At the SevenNet-l3i5 (machine-learned potential) level, Sr₂HfPbO₆ (space group No. 225) (remark: without LO-TO splitting) shows a highest phonon wavenumber at q = 0 (without LO–TO splitting) of 792 cm^-1. According to GW (G0W0@PBE), Ga5AlN6 (space group P3m1) has a calculated E_g^dir of 3.417 eV. At the MACE-MPA-0 (machine-learned potential) level, W2GeSi3 (space group I41md) (+1% uniaxial strain along [001]) shows a strain energy per atom of 2.146 meV/atom and an axial stress under uniaxial loading (tensile positive) of 4.889 GPa. At the DFT (PBEsol) level, BaPd2 (space group Fd-3m) (on the lattice of CaPd2) shows a density of electronic states g(E) within roughly 0.2 eV on either side of the Fermi level of 0.179 states/eV per atom, a G_H of 50.89 GPa, an aggregate Young's modulus Y (VRH) of 137.6 GPa, a single-crystal elastic constant C11 of 201.8 GPa, a single-crystal elastic constant C12 of 132.2 GPa and a single-crystal elastic constant C44 of 65.71 GPa.